[PET-OMat-S (machine-learned potential)] IrCo2PtSi4 (space group Pmmm, no. 47) (remark: without LO-TO splitting): ω_max(Γ) = 348 cm⁻¹
[rVV10] C16H6F4N2O2 (space group P21/c) (remark: without LO-TO splitting): ω_max(Γ) = 3327 cm⁻¹
[PET-OMAD-S (machine-learned potential)] Li3MoO3Br3 (space group R3, no. 146) (remark: without LO-TO splitting): ω_max(Γ) = 833 cm⁻¹
[SevenNet-0 (machine-learned potential)] Yb2H3Br (space group P-3m1, no. 164) (remark: without LO-TO splitting): ω_max(Γ) = 968 cm⁻¹
[Stillinger-Weber (force field)] Cd4HgZnTe6 (space group P3m1, no. 156) (remark: without LO-TO splitting): ω_max(Γ) = 260 cm⁻¹
[PET-MAD-S 1.6 (machine-learned potential)] BaHgZn2 (space group R3m, no. 160) (remark: without LO-TO splitting): ω_max(Γ) = 148 cm⁻¹
[PET-OMat-S (machine-learned potential)] zinc indium selenide (ZnIn2Se4) (space group P-42m, no. 111) (remark: without LO-TO splitting): ω_max(Γ) = 202 cm⁻¹
[PET-MAD-S 1.6 (machine-learned potential)] Y4H11F (space group Cm) (remark: without LO-TO splitting): ω_max(Γ) = 1467 cm⁻¹
[GGA-PBEsol] Ti3CrTe6 (space group R-3) (remark: without LO-TO splitting): ω_max(Γ) = 279 cm⁻¹
[HSE] ZrNiSi3 (space group Cmmm, no. 65) (remark: without LO-TO splitting): ω_max(Γ) = 510 cm⁻¹
[PET-OMat-S (machine-learned potential)] Ag4In3Sn3 (space group P3m1, no. 156) (remark: without LO-TO splitting): ω_max(Γ) = 149 cm⁻¹
[SevenNet-l3i5 (machine-learned potential)] Rh3Pd2 (space group R-3m, no. 166) (remark: without LO-TO splitting): ω_max(Γ) = 233 cm⁻¹
[PET-MAD-S 1.6 (machine-learned potential)] InB4P2As3 (space group Imm2, no. 44) (remark: without LO-TO splitting): ω_max(Γ) = 708 cm⁻¹
[r²SCAN] ordered Cs0.75K0.25O2 (space group C2, no. 5) (remark: without LO-TO splitting): ω_max(Γ) = 1205 cm⁻¹
[SevenNet-0 (machine-learned potential)] PtLi5 (space group C2/m, no. 12) (remark: without LO-TO splitting): ω_max(Γ) = 362 cm⁻¹
[optPBE-vdW] YAgCuCd (space group F-43m) (remark: without LO-TO splitting): ω_max(Γ) = 164 cm⁻¹
[PET-OMat-S (machine-learned potential)] CsHgAlCl6 (space group P312) (remark: without LO-TO splitting): ω_max(Γ) = 333 cm⁻¹
[MACE-MPA-0+D3(BJ) (machine-learned potential)] gray selenium, ε_[11-20] = +1.5%, uniaxial (remark: without LO-TO splitting): ω_max(Γ) = 207 cm⁻¹ [expt.: unstrained Se (trigonal, P3121): highest zone-centre phonon = 29.5 meV (A1 mode, Raman)]
[r2SCAN+D3(BJ)] CsScH2P2O8 (space group P2_1/c, no. 14), ε_[100] = +3%, uniaxial (remark: without LO-TO splitting): ω_max(Γ) = 3620 cm⁻¹
[GGA-PBEsol] ordered Cd0.5Zn0.5S (space group P-4m2, no. 115), +1.6% biaxial strain parallel to (110), zero out-of-plane strain (remark: without LO-TO splitting): ω_max(Γ) = 303 cm⁻¹
[HSE] ScLaSe3 (space group P2_1/m, no. 11) (remark: without LO-TO splitting): ω_max(Γ) = 310 cm⁻¹
[MACE-MPA-0 (machine-learned potential)] GaAl2P3 (space group P3m1), +1.6% uniaxial strain along [0001], other dimensions held (remark: without LO-TO splitting): ω_max(Γ) = 425 cm⁻¹
[PET-OMat-S+D3(BJ) (machine-learned potential)] Zn6S5Te (space group C2, no. 5) (remark: without LO-TO splitting): ω_max(Γ) = 328 cm⁻¹
[GGA-PBEsol] CuLi2IrH6 (space group P-3m1, no. 164) (remark: without LO-TO splitting): ω_max(Γ) = 2003 cm⁻¹